Relaxed structures from a DFT study of Ag on Si's site at the 90° Shockley partial in Si (Fd-3m)

They can include metastable forms and reference structures, such as a clean host or a free molecule. Learned potentials proposed many of the starting structures, and made any amorphous part.

The defect in the dipole's cell (AgSi575, charge -1), relaxed in r2SCAN:
576
Lattice="18.8602 -18.9094 0.0129 21.0645 18.9094 -0.0214 0 0 15.3992" pbc="T T T"
Si 19.635 -16.149 0.013
Si 21.824 -15.348 0.017
Si 15.064 -13 0.008
Si 21.735 -12.992 0.015
Si 17.286 -12.205 0.014
Si 23.92 -12.164 0.016
Si 10.545 -9.87 0.012
Si 17.262 -9.839 0.013
Si 23.899 -9.824 0.016
Si 19.488 -9.054 0.015
Si 19.524 -6.693 0.018
Si 26.131 -6.71 0.017
Si 8.26 -5.882 0.007
Si 15.074 -5.898 0.008
Si 21.751 -5.903 0.017
Si 15.176 -3.532 0.008
Si 21.864 -3.546 0.021
Si 3.677 -2.755 0.015
Si 17.452 -2.758 0.011
Si 24.094 -2.753 0.013
Si 17.748 -0.408 0.018
Si 24.366 -0.402 0.009
Si 1.076 0.398 0.019
Si 19.988 0.397 0.002
Si 20.263 2.748 0.012
Si 33.994 2.702 -0.005
Si 7.338 2.79 0.003
Si 13.746 2.89 0.021
Si 29.29 3.408 0.03
Si 22.512 3.546 0.011
Si 36.208 3.544 -0.007
Si 15.956 3.6 0.011
Si 29.347 5.812 0.011
Si 16.017 5.935 0.012
Si 22.618 5.905 0.007
Si 31.595 6.634 -0.009
Si 18.227 6.709 0.006
Si 24.86 6.688 0.008
Si 11.644 9.054 -0.003
Si 18.248 9.056 0.004
Si 24.89 9.053 0.002
Si 13.85 9.817 0.026
Si 27.127 9.831 0.009
Si 20.455 9.851 -0.003
Si 20.419 12.207 -0.008
Si 27.103 12.207 -0.003
Si 16.016 12.939 -0.016
Si 22.628 12.999 -0.01
Si 22.533 15.358 -0.014
Si 28.356 -5.995 0.068
Si 28.403 -3.675 0.091
Si 3.343 -0.396 0.075
Si 7.628 0.427 0.071
Si 13.825 12.148 0.053
Si 30.591 -2.89 0.152
Si 13.352 0.608 0.267
Si 31.081 -0.632 0.621
Si 11.137 0.614 1.258
Si 33.3 -0.607 1.632
Si 11.724 -3.425 1.808
Si 10.579 2.864 1.764
Si 16.314 -16.146 1.929
Si 18.516 -15.346 1.937
Si 18.419 -12.989 1.936
Si 25.023 -12.962 1.927
Si 13.889 -12.259 1.932
Si 20.627 -12.198 1.938
Si 13.891 -9.865 1.927
Si 20.598 -9.842 1.937
Si 27.188 -9.826 1.917
Si 16.132 -9.065 1.94
Si 29.415 -9.13 1.949
Si 9.429 -9.041 1.938
Si 22.806 -9.042 1.941
Si 16.169 -6.688 1.945
Si 22.838 -6.692 1.942
Si 9.436 -6.636 1.928
Si 18.417 -5.909 1.944
Si 25.053 -5.91 1.939
Si 11.689 -5.824 1.869
Si 25.142 -3.558 1.942
Si 4.833 -3.532 1.944
Si 18.524 -3.546 1.95
Si 33.747 -2.892 1.918
Si 20.775 -2.754 1.943
Si 14.063 -2.704 1.912
Si 21.014 -0.398 1.947
Si 27.545 -0.422 1.874
Si 23.264 0.398 1.918
Si 37.691 0.402 1.888
Si 23.608 2.745 1.934
Si 4.072 2.761 1.932
Si 16.97 2.751 1.941
Si 32.714 3.378 1.916
Si 19.196 3.544 1.939
Si 25.898 3.509 1.924
Si 6.224 3.606 1.907
Si 12.714 3.724 1.927
Si 32.712 5.795 1.911
Si 19.298 5.9 1.932
Si 25.977 5.881 1.929
Si 12.736 6.031 1.937
Si 14.952 6.732 1.938
Si 21.521 6.7 1.931
Si 8.341 6.762 1.869
Si 28.265 9.029 1.932
Si 14.955 9.059 1.946
Si 21.554 9.06 1.926
Si 17.152 9.846 1.928
Si 23.778 9.853 1.924
Si 17.115 12.19 1.922
Si 23.753 12.217 1.919
Si 19.306 12.99 1.917
Si 25.978 13.012 1.922
Si 19.207 15.341 1.904
Si 21.391 16.148 1.906
Si 21.067 18.505 1.91
Si 29.416 -6.821 1.966
Si 31.598 -6.026 2.02
Si 27.359 -2.79 1.973
Si 7.058 -2.704 1.955
Si 14.535 -0.376 2.013
Si 4.475 0.415 1.996
Si 16.753 0.397 1.968
Si 30.361 2.632 2.009
Si 28.244 6.628 1.951
Si 31.584 -3.701 2.079
Si 6.789 -0.339 2.106
Si 29.757 0.327 2.282
Si 11.238 -0.343 3.467
Si 34.249 0.334 3.639
Si 9.467 3.68 3.7
Si 26.091 -9.071 3.848
Si 12.775 -9.033 3.844
Si 12.795 -6.632 3.825
Si 10.663 -2.65 3.756
Si 36.561 -0.416 3.763
Si 1.093 0.406 3.833
Si 26.505 0.361 3.796
Si 33.978 2.7 3.81
Si 13.688 2.776 3.832
Si 36.202 3.53 3.825
Si 9.45 6.004 3.771
Si 31.603 6.632 3.846
Si 24.869 6.699 3.847
Si 18.238 9.036 3.849
Si 24.905 9.072 3.846
Si 20.444 9.84 3.85
Si 27.148 9.864 3.848
Si 20.412 12.197 3.842
Si 27.146 12.256 3.842
Si 22.616 12.994 3.839
Si 22.516 15.349 3.831
Si 18.108 16.147 3.828
Si 19.642 -16.145 3.862
Si 21.828 -15.342 3.868
Si 15.06 -13.012 3.852
Si 21.732 -12.991 3.863
Si 17.285 -12.214 3.859
Si 23.925 -12.194 3.861
Si 10.546 -9.872 3.858
Si 23.891 -9.851 3.862
Si 17.263 -9.849 3.86
Si 19.488 -9.06 3.862
Si 19.525 -6.7 3.864
Si 26.095 -6.743 3.863
Si 28.311 -6.046 3.866
Si 15.057 -5.872 3.868
Si 21.749 -5.905 3.866
Si 8.323 -5.801 3.861
Si 28.327 -3.737 3.879
Si 34.818 -3.609 3.868
Si 15.133 -3.495 3.876
Si 21.854 -3.549 3.867
Si 8.312 -3.386 3.853
Si 3.653 -2.763 3.858
Si 24.08 -2.76 3.866
Si 17.427 -2.745 3.877
Si 3.327 -0.404 3.863
Si 17.714 -0.395 3.939
Si 24.285 -0.403 3.852
Si 13.437 0.42 3.908
Si 19.976 0.398 3.9
Si 20.268 2.75 3.866
Si 26.973 2.695 3.874
Si 7.293 2.891 3.859
Si 15.906 3.546 3.862
Si 22.517 3.547 3.858
Si 29.35 5.818 3.904
Si 15.996 5.897 3.861
Si 22.625 5.911 3.854
Si 18.209 6.685 3.855
Si 11.647 6.756 3.865
Si 11.646 9.071 3.878
Si 13.861 9.806 3.879
Si 13.847 12.128 3.906
Si 16.021 12.956 3.857
Si 30.465 -2.88 4.007
Si 29.313 3.416 3.961
Si 7.701 0.602 4.123
Si 29.897 -0.627 4.487
Si 9.906 0.604 5.125
Si 27.698 -0.613 5.529
Si 10.444 2.847 5.632
Si 11.715 -3.434 5.742
Si 33.424 -0.428 5.675
Si 37.692 0.397 5.687
Si 8.356 6.747 5.72
Si 21.097 18.513 5.732
Si 16.295 -16.154 5.775
Si 18.503 -15.356 5.786
Si 18.411 -12.996 5.787
Si 25.022 -12.944 5.8
Si 13.938 -12.207 5.777
Si 20.621 -12.206 5.79
Si 20.59 -9.85 5.79
Si 13.916 -9.83 5.768
Si 27.195 -9.829 5.769
Si 22.798 -9.057 5.787
Si 29.401 -9.067 5.803
Si 9.429 -9.045 5.784
Si 16.152 -9.047 5.783
Si 16.186 -6.68 5.782
Si 22.823 -6.71 5.793
Si 29.397 -6.743 5.815
Si 9.435 -6.644 5.783
Si 31.605 -6.01 5.835
Si 18.431 -5.905 5.789
Si 25.034 -5.94 5.79
Si 11.684 -5.831 5.764
Si 25.097 -3.603 5.797
Si 4.817 -3.547 5.775
Si 18.542 -3.546 5.791
Si 27.309 -2.897 5.791
Si 33.703 -2.794 5.769
Si 7.027 -2.706 5.769
Si 14.025 -2.698 5.826
Si 20.793 -2.75 5.797
Si 21.067 -0.399 5.809
Si 4.311 0.409 5.817
Si 23.304 0.405 5.802
Si 16.956 2.746 5.793
Si 4.075 2.774 5.782
Si 23.6 2.756 5.789
Si 19.19 3.539 5.788
Si 25.874 3.532 5.781
Si 32.853 3.505 5.771
Si 6.233 3.63 5.802
Si 12.661 3.571 5.761
Si 12.707 5.913 5.771
Si 19.295 5.899 5.782
Si 25.969 5.901 5.776
Si 32.782 5.88 5.765
Si 14.919 6.682 5.786
Si 21.521 6.693 5.779
Si 28.226 6.669 5.797
Si 14.943 9.02 5.795
Si 21.553 9.054 5.774
Si 28.257 9.054 5.779
Si 17.146 9.813 5.775
Si 23.774 9.853 5.766
Si 17.123 12.156 5.766
Si 23.745 12.214 5.762
Si 19.306 12.989 5.766
Si 25.97 12.999 5.765
Si 19.218 15.347 5.755
Si 21.403 16.151 5.759
Si 31.58 -3.687 5.877
Si 6.522 -0.373 5.882
Si 16.594 0.404 5.866
Si 30.63 2.677 5.866
Si 14.271 -0.337 5.958
Si 31.239 0.365 6.108
Si 9.812 -0.374 7.312
Si 26.79 0.332 7.545
Si 10.411 -2.681 7.598
Si 36.724 -0.409 7.646
Si 34.516 0.371 7.574
Si 9.463 3.673 7.591
Si 9.441 5.995 7.647
Si 19.635 -16.147 7.714
Si 21.824 -15.346 7.718
Si 15.071 -12.994 7.708
Si 21.737 -12.989 7.715
Si 17.292 -12.2 7.714
Si 23.922 -12.159 7.716
Si 10.551 -9.86 7.711
Si 17.266 -9.834 7.714
Si 23.901 -9.817 7.716
Si 12.788 -9.049 7.695
Si 19.492 -9.048 7.716
Si 26.109 -9.035 7.695
Si 12.82 -6.664 7.676
Si 19.529 -6.687 7.72
Si 26.132 -6.694 7.716
Si 8.26 -5.88 7.706
Si 15.078 -5.895 7.71
Si 21.758 -5.896 7.721
Si 28.344 -5.927 7.738
Si 34.814 -3.636 7.666
Si 8.186 -3.507 7.697
Si 15.181 -3.529 7.713
Si 21.871 -3.535 7.727
Si 3.678 -2.754 7.716
Si 17.459 -2.755 7.72
Si 24.108 -2.745 7.726
Si 17.76 -0.406 7.731
Si 24.472 -0.401 7.663
Si 1.073 0.399 7.723
Si 20.007 0.395 7.727
Si 20.267 2.748 7.716
Si 27.024 2.7 7.665
Si 34.014 2.707 7.698
Si 7.337 2.79 7.703
Si 13.746 2.887 7.724
Si 29.332 3.442 7.724
Si 22.516 3.544 7.718
Si 36.222 3.55 7.694
Si 15.954 3.601 7.714
Si 29.361 5.838 7.706
Si 16.017 5.935 7.714
Si 22.619 5.906 7.707
Si 31.609 6.648 7.689
Si 11.647 6.731 7.686
Si 18.226 6.71 7.707
Si 24.855 6.707 7.692
Si 11.645 9.052 7.695
Si 18.248 9.057 7.705
Si 24.886 9.067 7.692
Si 13.855 9.806 7.717
Si 27.126 9.837 7.706
Si 20.455 9.853 7.698
Si 13.835 12.134 7.739
Si 20.42 12.209 7.693
Si 27.102 12.211 7.695
Si 16.022 12.937 7.68
Si 22.628 13.002 7.692
Si 22.533 15.36 7.688
Si 18.107 16.135 7.676
Si 28.384 -3.578 7.763
Si 30.605 -2.869 7.836
Si 3.341 -0.396 7.777
Si 7.626 0.427 7.771
Si 13.349 0.606 7.971
Si 31.157 -0.618 8.275
Si 11.134 0.614 8.958
Si 33.335 -0.615 9.325
Si 11.725 -3.423 9.508
Si 10.577 2.865 9.464
Si 16.316 -16.145 9.635
Si 18.518 -15.343 9.64
Si 18.421 -12.986 9.637
Si 25.023 -12.959 9.627
Si 13.898 -12.249 9.632
Si 20.629 -12.194 9.639
Si 13.898 -9.857 9.628
Si 20.603 -9.837 9.638
Si 27.187 -9.82 9.616
Si 16.138 -9.058 9.641
Si 29.407 -9.105 9.63
Si 9.433 -9.034 9.637
Si 22.811 -9.034 9.643
Si 29.402 -6.788 9.641
Si 16.178 -6.681 9.646
Si 22.849 -6.682 9.645
Si 9.438 -6.631 9.627
Si 18.428 -5.902 9.647
Si 25.064 -5.894 9.644
Si 11.691 -5.821 9.569
Si 4.832 -3.532 9.645
Si 33.756 -2.903 9.607
Si 14.064 -2.703 9.614
Si 21.102 -0.395 9.646
Si 27.636 -0.384 9.597
Si 23.4 0.39 9.628
Si 37.694 0.402 9.606
Si 23.639 2.749 9.629
Si 4.072 2.762 9.633
Si 16.971 2.753 9.643
Si 32.734 3.396 9.614
Si 19.197 3.546 9.64
Si 25.912 3.546 9.594
Si 6.224 3.608 9.607
Si 12.712 3.725 9.626
Si 32.723 5.809 9.611
Si 19.299 5.902 9.632
Si 25.982 5.91 9.599
Si 12.735 6.032 9.635
Si 28.251 6.645 9.644
Si 14.951 6.734 9.638
Si 21.522 6.701 9.63
Si 8.341 6.767 9.567
Si 28.268 9.04 9.628
Si 14.955 9.061 9.645
Si 21.555 9.061 9.626
Si 17.152 9.847 9.628
Si 23.779 9.853 9.622
Si 17.115 12.19 9.622
Si 23.753 12.217 9.62
Si 19.306 12.991 9.618
Si 25.978 13.012 9.622
Si 19.207 15.342 9.607
Si 21.392 16.147 9.61
Si 21.069 18.505 9.62
Si 31.604 -6.05 9.696
Si 31.6 -3.737 9.743
Si 18.545 -3.538 9.656
Si 25.171 -3.537 9.656
Si 27.387 -2.753 9.704
Si 7.057 -2.704 9.655
Si 20.804 -2.745 9.658
Si 14.534 -0.376 9.716
Si 4.474 0.415 9.698
Si 16.752 0.399 9.67
Si 30.391 2.665 9.703
Si 6.788 -0.339 9.806
Si 29.856 0.353 9.909
Si 11.235 -0.343 11.166
Si 34.217 0.327 11.357
Si 9.467 3.682 11.398
Si 26.091 -9.063 11.549
Si 12.779 -9.026 11.544
Si 12.798 -6.628 11.525
Si 10.661 -2.649 11.455
Si 36.54 -0.417 11.474
Si 1.094 0.406 11.54
Si 26.687 0.493 11.532
Si 33.969 2.699 11.518
Si 13.687 2.779 11.532
Si 26.987 2.796 11.543
Si 36.196 3.529 11.529
Si 22.63 5.908 11.549
Si 9.449 6.006 11.469
Si 31.61 6.647 11.544
Si 24.876 6.693 11.54
Si 18.237 9.038 11.55
Si 24.908 9.067 11.543
Si 27.15 9.864 11.549
Si 20.411 12.197 11.544
Si 27.146 12.255 11.542
Si 22.617 12.99 11.542
Si 22.515 15.346 11.535
Si 18.101 16.147 11.529
Si 19.642 -16.144 11.565
Si 21.828 -15.341 11.569
Si 15.059 -13.012 11.554
Si 21.733 -12.99 11.564
Si 17.285 -12.212 11.56
Si 23.925 -12.192 11.561
Si 10.551 -9.862 11.557
Si 17.268 -9.846 11.56
Si 23.894 -9.849 11.563
Si 19.495 -9.053 11.563
Si 19.541 -6.691 11.566
Si 26.1 -6.735 11.569
Si 28.313 -6.033 11.558
Si 15.061 -5.869 11.567
Si 21.769 -5.888 11.572
Si 8.323 -5.802 11.561
Si 28.345 -3.725 11.615
Si 34.812 -3.614 11.567
Si 15.137 -3.492 11.574
Si 21.906 -3.529 11.578
Si 8.311 -3.387 11.553
Si 3.652 -2.764 11.56
Si 17.433 -2.743 11.575
Si 24.149 -2.73 11.597
Si 3.328 -0.404 11.567
Si 17.733 -0.394 11.628
Si 24.451 -0.372 11.593
Si 13.433 0.422 11.606
Si 20.005 0.397 11.581
Si 20.278 2.749 11.56
Si 7.293 2.892 11.558
Si 22.529 3.544 11.551
Si 29.322 3.452 11.648
Si 15.904 3.55 11.562
Si 29.361 5.841 11.597
Si 15.994 5.902 11.562
Si 18.209 6.688 11.555
Si 11.643 6.767 11.556
Si 11.639 9.086 11.564
Si 13.857 9.809 11.578
Si 20.444 9.841 11.55
Si 13.839 12.13 11.605
Si 16.015 12.953 11.556
Si 30.51 -2.932 11.66
Si 7.702 0.602 11.823
Si 29.928 -0.702 12.016
Si 9.906 0.606 12.826
Si 10.444 2.849 13.331
Si 11.714 -3.434 13.441
Ag 27.924 -0.489 13.39
Si 33.337 -0.45 13.377
Si 37.679 0.393 13.391
Si 8.356 6.746 13.419
Si 21.089 18.511 13.435
Si 16.29 -16.156 13.477
Si 18.5 -15.357 13.487
Si 18.41 -12.997 13.488
Si 25.022 -12.945 13.499
Si 13.929 -12.212 13.478
Si 20.62 -12.206 13.489
Si 13.913 -9.834 13.468
Si 20.593 -9.849 13.49
Si 27.194 -9.831 13.467
Si 22.801 -9.053 13.487
Si 29.401 -9.071 13.499
Si 9.429 -9.045 13.485
Si 16.15 -9.05 13.482
Si 29.391 -6.752 13.51
Si 16.187 -6.682 13.481
Si 22.839 -6.704 13.495
Si 9.435 -6.644 13.483
Si 31.596 -6.014 13.54
Si 18.433 -5.905 13.487
Si 25.048 -5.915 13.498
Si 11.684 -5.831 13.463
Si 25.193 -3.574 13.52
Si 4.817 -3.549 13.476
Si 18.547 -3.546 13.486
Si 33.693 -2.803 13.471
Si 7.027 -2.708 13.469
Si 14.024 -2.697 13.522
Si 20.799 -2.748 13.49
Si 21.08 -0.398 13.493
Si 4.315 0.408 13.518
Si 23.32 0.406 13.484
Si 16.958 2.747 13.489
Si 4.076 2.773 13.481
Si 23.605 2.758 13.485
Si 19.193 3.538 13.481
Si 25.875 3.542 13.484
Si 32.824 3.494 13.472
Si 6.233 3.63 13.502
Si 12.659 3.578 13.458
Si 12.704 5.922 13.466
Si 19.297 5.898 13.479
Si 25.968 5.903 13.48
Si 32.77 5.873 13.465
Si 14.917 6.689 13.487
Si 21.525 6.691 13.475
Si 28.227 6.666 13.499
Si 14.937 9.028 13.499
Si 21.554 9.051 13.472
Si 28.257 9.052 13.481
Si 17.143 9.815 13.476
Si 23.779 9.841 13.469
Si 17.117 12.157 13.468
Si 23.748 12.204 13.464
Si 19.302 12.989 13.466
Si 25.971 12.996 13.466
Si 19.21 15.346 13.456
Si 21.397 16.149 13.46
Si 31.574 -3.694 13.58
Si 27.418 -2.878 13.573
Si 6.524 -0.374 13.582
Si 16.595 0.404 13.551
Si 30.593 2.66 13.563
Si 14.271 -0.336 13.651
Si 31.1 0.327 13.804
Si 9.814 -0.374 15.012
Si 10.411 -2.682 15.297
Si 36.687 -0.413 15.339
Si 26.619 0.32 15.274
Si 34.463 0.363 15.261
Si 9.464 3.673 15.291
Si 9.441 5.996 15.346
Si 12.782 -9.056 15.394
Si 26.105 -9.046 15.395
Si 12.816 -6.669 15.374
Si 34.801 -3.634 15.374
Si 8.186 -3.509 15.396
Si 26.97 2.667 15.384
Si 11.648 6.733 15.387
Si 18.096 16.134 15.378
